DFT results

Crystal; Symmetry; System; Functional; Remark; Surface energy σ [J/m²]
WSiGe(010) slab; Pmmn; 8.1 Å slab; PBEsol; doubtful: it includes the strain energy of another functional's geometry; 2.17
NbMoCN(11-20) slab; P63mc; 4.4 Å slab; PET-MAD-S 1.6 (machine-learned potential); -; 2.93
B1 PbTe(001) slab; -; 19.7 Å slab; PBE+SOC; doubtful: it includes the strain energy of another functional's geometry; 0.14
AlBAs2; R3m; (11-20) surface, 5.6 Å film; SevenNet-l3i5 (machine-learned potential); -; 0.39
V2CSi; R-3m; (11-20) surface, 4.3 Å film; r2SCAN; -; 2.29
YTiGe(100) slab; P4/nmm; 4.0 Å slab; MACE-MPA-0 (machine-learned potential); -; 1.30
rock salt SnTe(001) slab; -; 12.8 Å slab; LDA; -; 0.29
ZrSiC2(010) slab; Pmc21; 18.7 Å slab; PET-MAD-S 1.6 (machine-learned potential); -; 2.00
Ni3Sn2Sb2(001) slab; C2/m; 15.1 Å slab; MACE-MPA-0 (machine-learned potential); -; 0.59
InGaAs2(100) slab; Pmn21; 12.4 Å slab; PET-OMat-S (machine-learned potential); -; 0.39
FeCoPt2(110) slab; Pmmm; 8.8 Å slab; PBE; doubtful: the reference from which the result counts may be unsound; 0.58
Ga2AlAs3(11-20) slab; P3m1; 8.1 Å slab; PET-MAD-S 1.6 (machine-learned potential); -; 0.74
Li3Cd; Fm-3m; (110) surface, 4.7 Å film; PBEsol+D3; doubtful: it includes the strain energy of another functional's geometry; 0.78
HfTiO4(001) slab; C2/m; 14.5 Å slab; MACE-MPA-0 (machine-learned potential); -; 0.85
Ba2PtH6; Cmce; (110) surface, 10.9 Å film; r2SCAN; doubtful: it includes the strain energy of another functional's geometry; 0.55
Zn4SSeTe2; Cm; (010) surface, 10.4 Å film; Stillinger-Weber (force field); -; 0.83
RuCuAl4(101) slab; P4/mmm; 13.4 Å slab; PBEsol; -; 1.30
Fe3Sn(0001) slab; P63/mmc; 8.5 Å slab; LDA (VWN); doubtful: it includes the strain energy of another functional's geometry; 1.89
β-SrSi2(110) slab; -; 7.8 Å slab; PBEsol; -; 0.81
Ni2SbTe2; P63/mmc; (11-20) surface, 3.9 Å film; MACE-MPA-0 (machine-learned potential); -; 0.57
InGaSb2; P3m1; (11-20) surface, 6.8 Å film; PET-OMat-S (machine-learned potential); -; 0.34
HfPdAl; F-43m; (110) surface, 4.3 Å film; LDA; doubtful: it includes the strain energy of another functional's geometry; 1.83
InTe(110) slab; C2/m; 16.6 Å slab; PBEsol; -; 0.27
Zn5S2Se2Te(100) slab; Imm2; 6.0 Å slab; r2SCAN+D3(BJ); doubtful: it includes the strain energy of another functional's geometry; 0.59